Calculated properties

| Formula | Space group | Functional | Magnetic moment [μB/atom] |
|---|---|---|---|
| V₃Co₃S₈ | R3̄m, no. 166 | r2SCAN | 0.00 |
| GaPtRhFe | I4̄m2, no. 119 | r2SCAN | 1.01 |
| Rb₄N₈S₂ | Pmm2, no. 25 | r2SCAN+rVV10 | 0.00 |
| trigonal Cs₃Sb₂Br₉ | P3̄m1, no. 164 | PBE | 0.00 |
| K2Mn5Sb4 | P-4m2 | r2SCAN | 0.45 |
| SrRhAs | P213 | r2SCAN | 0.00 |
| Tl₃SI | P4/nmm, no. 129 | rev-vdW-DF2 | 0.00 |
| WSrO₄ | I4̄2m, no. 121 | PBE | 0.00 |
| Tl₂Au₃Na₂ | P6/mmm, no. 191 | r2SCAN | 0.00 |
| V₃Zr₂CsO₁₂ | R3̄c, no. 167 | PBEsol | 0.00 |
| Ba₃GeTeS₄ | Pnma, no. 62 | HSEsol | 0.00 |
| Zr2TiSi6 | Cmcm | r2SCAN | 0.00 |
| BiLi₆KO₆ | R3̄m, no. 166 | PBE | 0.00 |
| BiMnThN | P4/nmm, no. 129 | r2SCAN+rVV10 | 0.00 |
| NaCsSe | P2₁3, no. 198 | PBE | 0.00 |
| Li₅NCl₂ | R3̄m, no. 166 | r2SCANh | 0.00 |